Computed values

Formula, Symmetry, System, Theory, Remark, Result
Ga₅Al₇ (1 0 0) surface, C2/m, 13.1 Å thick film, OFR2, doubtful: it includes the strain energy of another functional's geometry, specific surface energy 0.67 J/m²
ramsdellite-type titanium(IV) oxide, -, "Cu atom occupying a Ti lattice site (CuTi), 1 of 8 replaced", r2SCAN+rVV10, -, substitution energy 9.96 eV
CsSmS₂, P6₃/mmc, -, DFT-LDA, -, density of states N(E) averaged over approximately EF ± 0.4 eV 1.188 states/eV per atom; electron spin polarization in an energy window around EF 83.68 %; maximum local spin moment 5.611 μ_B
WCo8, I4/mmm, "(001) surface, 7.0 Å film", DFT (PBEsol), -, specific surface energy 3.16 J/m²